First-principles data

formula & symmetry & functional & result \\
\hline
CoLa2CaO6 & R-3, #148 & r²SCAN+rVV10 & density 6.22 g cm⁻³; decomposition energy (negative if stable) 9 meV atom⁻¹; cohesive energy Ec 6.19 eV atom⁻¹ \\
FeCo4Al & P3m1 & DFT (r2SCAN) & density 7.76 g cm⁻³; decomposition energy (negative if stable) 37 meV atom⁻¹; cohesive energy Ec 4.75 eV atom⁻¹; density of states at the Fermi level 0.63 per eV per atom \\
LaNiIn4 & Cmcm & DFT (r2SCAN) & density 7.91 g cm⁻³; decomposition energy (negative if stable) -24 meV atom⁻¹; cohesive energy Ec 3.52 eV atom⁻¹; density of states at the Fermi level 0.37 per eV per atom \\
ZnNi2Si2 & P-3m1, #164 & DFT (r2SCAN) & density 6.36 g cm⁻³; decomposition energy (negative if stable) 19 meV atom⁻¹; density of states at the Fermi level 0.22 per eV per atom \\